Simulation summary

crystal; case; method; remark; result
formation of [VO(O2)2(H2O)]⁻ and H2O from [VO(O2)(OH)2]⁻ and H2O2 in aqueous media; ligand, in any protonation state: peroxide; LC-ωPBE-D3(BJ)/SMD//B3LYP-D4 with no outer waters; not checked against measurements, and ωB97M-V/SMD's mean absolute error on binding constants is 8.1 log units; log K value for the reaction at 25 °C 5.0
reaction [VO(O2)(OH)(H2O)3] + H2O2 ⇌ [VO(HO2)(O2)(H2O)] + 3 H2O in aqueous solution; ligand, in any protonation state: peroxide; ωB97M-V/C-PCM//B3LYP-D4 with no outer waters; not checked against measurements, and ωB97M-V/SMD's mean absolute error on binding constants is 8.1 log units; log K value for the reaction at 25 °C 6.8
the aqueous equilibrium [TaOCl(OH)3(H2O)]⁻ + Cl⁻ + H⁺ ⇌ [TaCl2(OH)4]⁻ + H2O; -; ωB97M-V/C-PCM//B3LYP-D4 with no outer waters and a literature proton hydration energy; not checked against measurements, and ωB97M-V/SMD's mean absolute error on binding constants is 8.1 log units; log K value for the reaction at 25 °C 4.6
reaction [HfCl2(OH)2(H2O)2] + Cl⁻ + H⁺ ⇌ [HfCl3(OH)(H2O)2] + H2O in aqueous solution; -; ωB97M-V/SMD//B3LYP-D4 with 12 explicit outer waters; not checked against measurements, and ωB97M-V/SMD's mean absolute error on binding constants is 1.8 log units; "log K value for the reaction at 25 °C -0.4; standard molar Gibbs energy of reaction at 25 °C 2.1 kJ/mol"
[TiO(H2O)5]^2+ + H4SiO4 <=> [Ti(H3SiO4)(OH)(H2O)4]^2+ + H2O (aqueous); ligand, in any protonation state: silicate; PBE0-D3(BJ)/SMD//B3LYP-D4 with no outer waters; not checked against measurements, and ωB97M-V/SMD's mean absolute error on binding constants is 8.1 log units; log K value for the reaction at 25 °C 1.0
ligand exchange [Ti(OH)4(H2O)2] + H2NSO3⁻ + H⁺ → [Ti(H2NSO3)(OH)3(H2O)2] + H2O in water; ligand, in any protonation state: sulfamate; ωB97M-V/C-PCM//B3LYP-D4 with no outer waters and a literature proton hydration energy; not checked against measurements, and ωB97M-V/SMD's mean absolute error on binding constants is 8.1 log units; log K value for the reaction at 25 °C 2.5
the aqueous equilibrium [Sb(OH)6]⁻ + HF ⇌ [SbF(OH)5]⁻ + H2O; -; LC-ωPBE-D3(BJ)/SMD//B3LYP-D4 with no outer waters; not checked against measurements, and ωB97M-V/SMD's mean absolute error on binding constants is 8.1 log units; log K value for the reaction at 25 °C 8.7
equilibrium in water between reactants [NbOCl(OH)3(H2O)]⁻ + Cl⁻ + H⁺ and products [NbOCl2(OH)2(H2O)]⁻ + H2O; -; r2SCAN-D4/SMD//B3LYP-D4 with no outer waters and a literature proton hydration energy; not checked against measurements, and ωB97M-V/SMD's mean absolute error on binding constants is 8.1 log units; log K value for the reaction at 25 °C 8.6